First-principles data

1. Sn2Ge5C in Pm, No. 6, neutral vacant Sn site (next to 2 C), relative to the pure elements, supercell of 32 atoms: MACE-MPA-0 (machine-learned potential) formation energy 1.56 eV